When ZnGeN2 [R-3m] is calculated with GLLB-SC, the mean electron mass is 0.35 electron masses.
When ordered Zr0.25Ti0.75S2 [R-3m] (at 1.5 GPa) is calculated with HISS, the volume is 20.1 Å³ per atom.
When α-Sn [Fd-3m] (+1.6% uniaxial strain along [001], other dimensions held) is calculated with HSE03, the density of states within about 0.2 eV of the Fermi level is 0.019 states/eV per atom.
We ran PBEsol on ordered Sc0.5In0.25Al0.25N [P4mm] and found that its energy of formation is -1.24 eV per atom.
When intermetallic Rh3In [Pm-3m] is calculated with PBEsol, the density of states within about 0.2 eV of the Fermi level is 1.154 states/eV per atom, the mean Fermi velocity is 2.901 10⁵ m/s, the Drude plasma energy (mean over directions) is 4.931 eV and the resistivity times mean free path, ρλ (mean over directions) is 7.955 10⁻¹⁶ Ω m².
We ran PBEsol on Al3AsSb2 [P-4m2] and found that its hole mass (harmonic mean over directions) is 0.185 m_e, its shear modulus (Hill average) is 31.66 GPa, its Young's modulus (Hill average) is 80.53 GPa, its elastic constant C11 is 107.5 GPa and its elastic constant C12 is 25.35 GPa.
When titanium vanadium ruthenium silicide (TiVRu2Si4) [P4/mmm] is calculated with HSE06, the lowest optical phonon at the zone centre (negative if imaginary) is -54.49 cm⁻¹.
We ran r²SCAN on ordered CdSiP0.5Sb1.5 [C2] and found that its hole mass (harmonic mean over directions) is 0.130 m_e and its highest zone-centre vibration of the computed cell is 428.4 cm⁻¹.
When hafnium tantalum vanadium carbide (Hf2Ta3VC4) [C2] is calculated with PET-MAD-S 1.6 (machine-learned potential), the transverse speed of sound in a polycrystal is 3.236 km/s and the elastic Debye temperature is 451.8 K.
When A15 Cr3Pt is calculated with HSE06, the lowest optical phonon at the zone centre (negative if imaginary) is -140.7 cm⁻¹.
We ran GFN1-xTB (tight binding) on ordered In0.25Al0.75P [R3m] and found that its volume is 22.7 Å³ per atom.
We ran PBEsol on Ag2CuSbTe4 [I-42m] and found that its density of states within about 0.2 eV of the Fermi level is 0.447 states/eV per atom.
We ran LDA on Sc2AsPS8 [P1] and found that its hole mass (harmonic mean over directions) is 1.196 m_e and its energy of mixing from ScPS4 and ScAsS4 in the P-1 structure is 2.714 meV/atom.
When intermetallic CaMgZnAl [F-43m] (at 6 GPa) is calculated with r²SCAN, the density of states within about 0.2 eV of the Fermi level is 0.259 states/eV per atom and the mean Fermi velocity is 10.21 10⁵ m/s.
When Al6N5As [P31m] is calculated with SevenNet-0+D3(BJ) (machine-learned potential), the lowest optical phonon at the zone centre (negative if imaginary) is 149.7 cm⁻¹.
We ran PET-OMAD-S+D3(BJ) (machine-learned potential) on beryllium zinc telluride (BeZnTe2) [Pmc21] and found that its shear modulus (Hill average) is 30.86 GPa, its Young's modulus (Hill average) is 78.87 GPa, its Poisson's ratio (Hill average) is 0.278, its longitudinal speed of sound in a polycrystal is 4.196 km/s, its transverse speed of sound in a polycrystal is 2.327 km/s and its elastic Debye temperature is 267.5 K.